r²SCAN gives CsCl-type NdHg a Drude plasma energy ħΩ_p of 4.66 eV, an rms Fermi velocity ⟨v_F²⟩^(1/2) of 4.44 ×10⁵ m/s, a ρ_0λ product of 12.6 ×10⁻¹⁶ Ω m² and a degree of transport spin polarisation of -19 %.
r²SCAN predicts that La5Pd5Au2 (C2/m) has a Drude plasma energy ħΩ_p of 2.75 eV, an rms Fermi velocity ⟨v_F²⟩^(1/2) of 3.23 ×10⁵ m/s, a ρ_0λ product of 22.8 ×10⁻¹⁶ Ω m², a smallest principal plasma frequency of 2.31 eV, an ω_p,max of 3.07 eV and a resistivity–mean free path product along the best axis of 19.4 ×10⁻¹⁶ Ω m².
r²SCAN gives LaRhCuP2 (I-4m2) a Drude plasma energy ħΩ_p of 3.82 eV, an rms Fermi velocity ⟨v_F²⟩^(1/2) of 5.56 ×10⁵ m/s, a ρ_0λ product of 19.0 ×10⁻¹⁶ Ω m², a smallest principal plasma frequency of 3.63 eV, an ω_p,max of 4.18 eV and a resistivity–mean free path product along the best axis of 16.0 ×10⁻¹⁶ Ω m².
r²SCAN gives monoclinic Ir2ZnIn2 (C2/c) a Drude plasma energy ħΩ_p of 3.11 eV, an rms Fermi velocity ⟨v_F²⟩^(1/2) of 4.26 ×10⁵ m/s, a ρ_0λ product of 23.0 ×10⁻¹⁶ Ω m², a smallest principal plasma frequency of 2.39 eV, an ω_p,max of 3.46 eV and a resistivity–mean free path product along the best axis of 18.6 ×10⁻¹⁶ Ω m².
r²SCAN gives monoclinic Fe4Rh (C2/m) a Drude plasma energy ħΩ_p of 5.71 eV, an rms Fermi velocity ⟨v_F²⟩^(1/2) of 6.10 ×10⁵ m/s, a ρ_0λ product of 10.8 ×10⁻¹⁶ Ω m², a smallest principal plasma frequency of 5.62 eV, an ω_p,max of 5.89 eV and a resistivity–mean free path product along the best axis of 10.1 ×10⁻¹⁶ Ω m².
r2SCAN+rVV10 predicts that Zr5P2Te4 (R-3m) has a Drude plasma energy ħΩ_p of 2.05 eV, an rms Fermi velocity ⟨v_F²⟩^(1/2) of 3.59 ×10⁵ m/s, a ρ_0λ product of 50.2 ×10⁻¹⁶ Ω m², a smallest principal plasma frequency of 1.00 eV, an ω_p,max of 2.40 eV and a resistivity–mean free path product along the best axis of 37.4 ×10⁻¹⁶ Ω m².
r²SCAN gives orthorhombic IrZn5 (Cmmm) a Drude plasma energy ħΩ_p of 6.32 eV, an rms Fermi velocity ⟨v_F²⟩^(1/2) of 8.48 ×10⁵ m/s, a ρ_0λ product of 10.8 ×10⁻¹⁶ Ω m², a smallest principal plasma frequency of 5.69 eV, an ω_p,max of 7.29 eV and a resistivity–mean free path product along the best axis of 8.60 ×10⁻¹⁶ Ω m².
r²SCAN gives tetragonal La8Rh5Ir (I-4) a Drude plasma energy ħΩ_p of 2.24 eV, an rms Fermi velocity ⟨v_F²⟩^(1/2) of 2.45 ×10⁵ m/s, a ρ_0λ product of 27.2 ×10⁻¹⁶ Ω m², a smallest principal plasma frequency of 2.21 eV, an ω_p,max of 2.29 eV and a resistivity–mean free path product along the best axis of 26.0 ×10⁻¹⁶ Ω m².
r²SCAN predicts that hexagonal Zr9Mo4Pd (P6_3/mmc) has a Drude plasma energy ħΩ_p of 2.12 eV, an rms Fermi velocity ⟨v_F²⟩^(1/2) of 1.83 ×10⁵ m/s, a ρ_0λ product of 21.8 ×10⁻¹⁶ Ω m², a smallest principal plasma frequency of 2.10 eV, an ω_p,max of 2.13 eV and a resistivity–mean free path product along the best axis of 21.0 ×10⁻¹⁶ Ω m².
r²SCAN predicts that hexagonal La2ZnSi3 (P-6m2) has a Drude plasma energy ħΩ_p of 2.88 eV, an rms Fermi velocity ⟨v_F²⟩^(1/2) of 5.99 ×10⁵ m/s, a ρ_0λ product of 38.3 ×10⁻¹⁶ Ω m², a smallest principal plasma frequency of 1.77 eV, an ω_p,max of 3.30 eV and a resistivity–mean free path product along the best axis of 30.2 ×10⁻¹⁶ Ω m².
r²SCAN gives tetragonal MnIr3Al2 (P4/mmm) a Drude plasma energy ħΩ_p of 4.35 eV, an rms Fermi velocity ⟨v_F²⟩^(1/2) of 6.86 ×10⁵ m/s, a ρ_0λ product of 19.0 ×10⁻¹⁶ Ω m², a smallest principal plasma frequency of 1.82 eV, an ω_p,max of 5.17 eV and a resistivity–mean free path product along the best axis of 13.7 ×10⁻¹⁶ Ω m².
r²SCAN gives hexagonal Zr3Ni2RhGa3 (P-62m) a Drude plasma energy ħΩ_p of 2.74 eV, an rms Fermi velocity ⟨v_F²⟩^(1/2) of 3.19 ×10⁵ m/s, a ρ_0λ product of 23.2 ×10⁻¹⁶ Ω m², a smallest principal plasma frequency of 1.15 eV, an ω_p,max of 4.45 eV and a resistivity–mean free path product along the best axis of 9.22 ×10⁻¹⁶ Ω m².
r²SCAN predicts that SrPt2Ga2 (I4/mmm) has a Drude plasma energy ħΩ_p of 4.01 eV, an rms Fermi velocity ⟨v_F²⟩^(1/2) of 5.75 ×10⁵ m/s, a ρ_0λ product of 19.9 ×10⁻¹⁶ Ω m², a smallest principal plasma frequency of 3.45 eV, an ω_p,max of 4.94 eV and a resistivity–mean free path product along the best axis of 16.1 ×10⁻¹⁶ Ω m².
r²SCAN gives tetragonal BaY2In3 (P4/mmm) a Drude plasma energy ħΩ_p of 3.56 eV, an rms Fermi velocity ⟨v_F²⟩^(1/2) of 4.67 ×10⁵ m/s, a ρ_0λ product of 21.2 ×10⁻¹⁶ Ω m², a smallest principal plasma frequency of 2.13 eV, an ω_p,max of 4.09 eV and a resistivity–mean free path product along the best axis of 16.2 ×10⁻¹⁶ Ω m².
r²SCAN predicts that V3CrFe2 (P4/mmm) has a Drude plasma energy ħΩ_p of 4.47 eV, an rms Fermi velocity ⟨v_F²⟩^(1/2) of 3.97 ×10⁵ m/s, a ρ_0λ product of 10.3 ×10⁻¹⁶ Ω m², a smallest principal plasma frequency of 4.34 eV, an ω_p,max of 4.73 eV and a resistivity–mean free path product along the best axis of 9.05 ×10⁻¹⁶ Ω m².
r²SCAN gives hexagonal YNi4Ga6 (P-6m2) a Drude plasma energy ħΩ_p of 4.78 eV, an rms Fermi velocity ⟨v_F²⟩^(1/2) of 5.28 ×10⁵ m/s, a ρ_0λ product of 12.7 ×10⁻¹⁶ Ω m², a smallest principal plasma frequency of 4.03 eV, an ω_p,max of 6.02 eV and a resistivity–mean free path product along the best axis of 8.30 ×10⁻¹⁶ Ω m².